Computed values

Compound	Space group	System	Functional	Result
HfO₂ (hafnium oxide)	No. 29	(010) surface, polar orthorhombic structure, axes b < c < a, 20.1 Å slab, relaxed in the 1×1 cell, cut between atomic planes 0.71 Å apart, with O outermost on both sides, for the O atom 2.41 Å below the outermost atom	r2SCAN	outward relaxation relative to the bulk-terminated position -0.13 Å; lateral atomic relaxation from the bulk-truncated position 0.10 Å; q_Bader -1.31 e; nearest O–Hf separation 2.073 Å
CuAl₂ (copper dialuminide)	No. 140	(101) surface, C16, 18.7 Å slab model, p(1×1), relaxed, layer spacing d = 1.20 Å at the cleavage plane, both terminations Al, Cu lying 0.26 Å under the highest surface atom	r2SCAN	outward relaxation relative to the bulk-terminated position -0.06 Å; lateral atomic relaxation from the bulk-truncated position 0.11 Å; q_Bader -1.74 e; nearest Cu–Al separation 2.436 Å
TiN (titanium nitride)	No. 225	close-packed B-type step (triangular microfacet) on the Ti-terminated (111) surface, unreconstructed, one layer high, from the vicinal (332) surface with terraces 13.8 Å wide, lowest-energy edge termination in PBEsol at midway chemical potentials, whose least coordinated atom is Ti with 3 neighbours, with 0.67 more N atoms per period than the crystal and its terraces would have, mean over the Ti atoms with 3 neighbours within 2.53 Å	PBEsol	atomic shift from the bulk-truncated position perpendicular to the vicinal plane (positive toward the vacuum) -0.11 Å; average bond length change relative to bulk -4.3 %; centroid of the occupied d-projected DOS with respect to EF -2.54 eV
Pt (platinum)	No. 225	A-step kink (close-packed edge, square microfacet) on (111) terraces, unreconstructed kinked (659) surface with 9.1 Å terraces and a kink every 9.7 Å, mean over Pt sites with CN = 9 (r_cut = 3.32 Å)	PBEsol	atomic shift from the bulk-truncated position perpendicular to the vicinal plane (positive toward the vacuum) 0.00 Å; average bond length change relative to bulk -0.7 %; centroid of the occupied d-projected DOS with respect to EF -2.82 eV